[hybrid DFT (HSE06)] bixbyite diindium trioxide, complex of a C-on-O substitution and a Sn-on-In substitution (CO–SnIn), charge 0, spin 1/2, on the In site with 6 O at a mean 2.18 Å, about C1 symmetry, nucleus: In with 5 O at 2.14 to 2.43 Å and 1 C at 2.18 Å, 2.18 Å from the atom with the most spin (remark: the isotropic part lacks core polarization): principal ¹¹⁵In hyperfine value (smallest in size) = -220 MHz, principal ¹¹⁵In hyperfine value (middle in size) = -230 MHz, principal ¹¹⁵In hyperfine value (largest in size) = -236 MHz